First-principles data

compound  symmetry  system  functional  remark  formation enthalpy [eV atom⁻¹]  experimental value
CrGe2Se3  Immm  -  SCAN  doubtful: it includes the strain energy of another functional's geometry  -0.32  -
La3Sn7  Cmmm  -  PET-OMat-S (machine-learned potential)  -  -0.66  -
CaGa2Sb2  R-3m  -  PBE  -  -0.44  -
CdHgSSe  R3m  -  PET-OMat-S (machine-learned potential)  -  -0.38  -
Ba2ZrRuO6  C2/m  -  r²SCAN  doubtful: it includes the strain energy of another functional's geometry  -2.71  -
Pt2GeSi  Pmn21  -  PW91  doubtful: it includes the strain energy of another functional's geometry  -0.54  -
ZrTaO4  I41md  -  PBEsol  -  -3.05  -
monoclinic CoAs2  -  -  PBEsol  -  -0.39  formation enthalpy -0.318 eV/atom
Hf4Se5S3  -  two-dimensional (2D) nanosheet  PBE  -  -1.44  -
In6As5P  Cm  -  PBE  -  -0.24  -
HfZrGa  Ima2  -  r²SCAN  -  -0.50  -
SnCuO2  P4mm  -  PBE+D3(BJ)  -  -0.79  -
Hf2PbSiO8  I-4m2  -  PBE  doubtful: it includes the strain energy of another functional's geometry  -2.45  -
LaNiBN  P4/nmm  -  LDA  doubtful: it includes the strain energy of another functional's geometry  -1.13  -
MgCd3O4  Pm-3m  -  r²SCAN  -  -1.60  -
KMg3ZnAsO3  Amm2  -  SevenNet-0 (machine-learned potential)  -  -1.53  -